At the r2SCAN level, a substitutional N impurity at the C site neighboring a substitutional F impurity at the C site in 4H-SiC (polytype 4H, defect charge 0, on two C sites with C–Si distances of 1.89 Å (×4) and 1.88–1.90 Å (×4), respectively) (remark: such values missed their lab check) shows an initial-state ΔBE(C 1s) vs. defect-free crystal (single atom at r = 2.5 Å from defect center) of -0.01 eV, an initial-state ΔBE(C 1s) vs. defect-free crystal (single atom at r = 2.8 Å from defect center) of -0.20 eV, an initial-state ΔBE(C 1s) vs. defect-free crystal (single atom at r = 2.9 Å from defect center) of 0.28 eV, an initial-state ΔBE(C 1s) vs. defect-free crystal (single atom at r = 3.2 Å from defect center) of 0.25 eV, an initial-state ΔBE(C 1s) vs. defect-free crystal (single atom at r = 3.6 Å from defect center) of 0.31 eV and an initial-state ΔBE(C 1s) vs. defect-free crystal (single atom at r = 3.9 Å from defect center) of -0.12 eV.
At the r2SCAN level, a substitutional O atom neighboring a substitutional N atom in diamond (C) (defect charge of -1) (remark: such values missed their lab check) shows an initial-state ΔBE(C 1s) vs. defect-free crystal (single atom at r = 4.6 Å from defect center) of -1.05 eV.